First-principles data

1. monoclinic BiSbSe4 (Cm, #8): r²SCAN+rVV10 modulus of rigidity 14 GPa, Young's modulus E 37 GPa
2. Na3HTe (Pm-3m), temperature: 300: derived from AMSET without the carriers' screening of phonons (r²SCAN's bands fitted to HSE06's, with spin-orbit coupling), and from the phonons' Boltzmann equation (r²SCAN) maximum p-type thermoelectric figure of merit at 900 K (κL scaled from 300 K) 1.23
3. orthorhombic CaRhIn2 (Cmcm, #63): r²SCAN, for the best-conducting or the mean polarisation (remark: above a zero of ε1 at 2.57 eV that is too damped to count) lowest plasmon energy ħω_p (highest-conductivity or averaged polarization) 12.08 eV
4. Zr4Mo4Re3Ru (P3m1): r2SCAN mass density 11.01 g cm⁻³, formation energy with respect to competing phases 70 meV atom⁻¹, E_coh per atom 6.40 eV atom⁻¹, electronic DOS g(EF) 0.91 per eV per atom